Simulation summary

At the r²SCAN level, Mg2Co2In in P4/mbm, No. 127 shows an energy of formation of 0.08 eV per atom.